Calculated properties

Q: What does LDA on r²SCAN+rVV10 geometries give for an M-phase (P21/c) ZrO2 (110) film with 8 layers of metal ions and vacuum on both sides (H2O adsorbed on both faces, 4 per 39 Å² on each) (remark: not checked against measurements; some molecules are loosely bound and turn easily; sensitive to the arrangement of H)?
A: The magnitude of the vacuum-level step across the film is 0.00 eV.